Q: What does ωB97M-V/SMD//B3LYP-D4 give for the second intermediate in the aqueous cleavage of the B-O bond of B(OH)2-OSi(OH)3 (a cluster model of borosilicate glass) by NH3 (3 further explicit waters, etchant at 1 mol/L, associative path; at this point: adduct)?
A: The WBI(B–O_leaving) is 0.58, the IAO partial charge of the central B is 0.90 e, the IAO-derived partial atomic charge on the O being displaced is -0.76 e and the Wiberg bond index of the newly formed B–N bond is 0.63.

Task: estimate the ωB97M-V/SMD//B3LYP-D4 result for the third transition state in the aqueous cleavage of the B-O bond of B(OH)F-OSi(OH)3 (a cluster model of borosilicate glass) by H3PO4 (3 further explicit waters, etchant at 1 mol/L, associative path; at this point: B-O breaks).
Answer: WBI(B–O_leaving) 0.23, IAO partial charge of the central B 1.01 e and IAO-derived partial atomic charge on the O being displaced -0.84 e

Task: estimate the ωB97M-V/SMD//B3LYP-D4 result for the intermediate in the aqueous cleavage of the B-O bond of [B(OH)F2-OSiH3]⁻ (a cluster model of borosilicate glass) by HF (3 further explicit waters, etchant at 1 mol/L, dissociative path; at this point: with the bond broken and nothing in its place).
Answer: WBI(B–O_leaving) 0.09, IAO partial charge of the central B 1.10 e and IAO-derived partial atomic charge on the O being displaced -0.91 e

Task: estimate the ωB97M-V/SMD//B3LYP-D4 result for aqueous [B(OH)3-OSiH3]⁻ (before reaction begins at the bond denoted by the dash) (remark: continuum solvation is poor at so high a charge).
Answer: WBI(B–O_leaving) 0.72, IAO partial charge of the central B 0.88 e, IAO-derived partial atomic charge on the O being displaced -0.94 e, HOMO level -9.996 eV and LUMO energy (may be a diffuse state) 0.833 eV

Q: What does ωB97M-V/SMD//B3LYP-D4 give for the intermediate in the aqueous cleavage of the B-O bond of [B(OH)F2-OSiH3]⁻ (a cluster model of borosilicate glass) by H3PO4 (3 further explicit waters, etchant at 1 mol/L, dissociative path; at this point: with the bond broken and nothing in its place)?
A: The WBI(B–O_leaving) is 0.08, the IAO partial charge of the central B is 1.10 e and the IAO-derived partial atomic charge on the O being displaced is -0.88 e.

Q: What does ωB97M-V/SMD//B3LYP-D4 give for the second intermediate in the aqueous cleavage of the B-O bond of B(OH)F-OSi(OH)3 (a cluster model of borosilicate glass) by HF with H3O⁺ (3 further explicit waters, etchant at 1 mol/L, its parts already together, associative path; at this point: adduct)?
A: The WBI(B–O_leaving) is 0.59, the IAO partial charge of the central B is 1.04 e and the IAO-derived partial atomic charge on the O being displaced is -0.76 e.

Task: estimate the ωB97M-V/SMD//B3LYP-D4 result for the first intermediate in the aqueous cleavage of the B-O bond of B(OH)2-OSi(OH)3 (a cluster model of borosilicate glass) by H2SO4 (3 further explicit waters, etchant at 1 mol/L, its parts already together, associative path; at this point: adduct).
Answer: WBI(B–O_leaving) 0.86, IAO partial charge of the central B 0.90 e and IAO-derived partial atomic charge on the O being displaced -0.88 e

Task: estimate the ωB97M-V/SMD//B3LYP-D4 result for the second transition state in the aqueous cleavage of the B-O bond of B(OH)2-OH by H2O2 (keeping its O-O bond) (3 further explicit waters, etchant at 1 mol/L, associative path; at this point: H transfer).
Answer: WBI(B–O_leaving) 0.67, IAO partial charge of the central B 0.91 e and IAO-derived partial atomic charge on the O being displaced -0.68 e

Task: estimate the ωB97M-V/SMD//B3LYP-D4 result for the second intermediate in the aqueous cleavage of the B-O bond of B(OH)2-OSi(OH)3 (a cluster model of borosilicate glass) by H3PO4 (2 further explicit waters, etchant at 1 mol/L, associative path; at this point: adduct).
Answer: WBI(B–O_leaving) 0.59, IAO partial charge of the central B 0.89 e and IAO-derived partial atomic charge on the O being displaced -0.77 e

Task: estimate the ωB97M-V/SMD//B3LYP-D4 result for the first transition state in the aqueous cleavage of the B-O bond of B(OH)2-OSi(OH)3 (a cluster model of borosilicate glass) by water (helped by HF) (3 further explicit waters, etchant at 1 mol/L, associative path; at this point: B-O forms).
Answer: WBI(B–O_leaving) 0.87, IAO partial charge of the central B 0.92 e, IAO-derived partial atomic charge on the O being displaced -0.88 e and Wiberg bond index of the forming B–O bond 0.30

Task: estimate the ωB97M-V/SMD//B3LYP-D4 result for the second intermediate in the aqueous cleavage of the B-O bond of B(OH)2-OSi(OH)3 (a cluster model of borosilicate glass) by HF2⁻ (3 further explicit waters, etchant at 1 mol/L, associative path; at this point: adduct).
Answer: WBI(B–O_leaving) 0.77, IAO partial charge of the central B 0.94 e, IAO-derived partial atomic charge on the O being displaced -0.92 e and Wiberg bond index of the newly formed B–F bond 0.68

Q: What does ωB97M-V/SMD//B3LYP-D4 give for the second intermediate in the aqueous cleavage of the B-O bond of B(OH)2-OSi(OH)3 (a cluster model of borosilicate glass) by HF (3 further explicit waters, etchant at 1 mol/L, associative path; at this point: adduct)?
A: The WBI(B–O_leaving) is 0.58, the IAO partial charge of the central B is 0.97 e, the IAO-derived partial atomic charge on the O being displaced is -0.79 e and the Wiberg bond index of the newly formed B–F bond is 0.73.

Q: What does ωB97M-V/SMD//B3LYP-D4 give for the second intermediate in the aqueous cleavage of the B-O bond of B(OH)2-OSi(OH)3 (a cluster model of borosilicate glass) by HF with acetic acid (3 further explicit waters, etchant at 1 mol/L, its parts already together, associative path; at this point: adduct)?
A: The WBI(B–O_leaving) is 0.84, the IAO partial charge of the central B is 0.98 e, the IAO-derived partial atomic charge on the O being displaced is -0.90 e and the Wiberg bond index of the newly formed B–F bond is 0.73.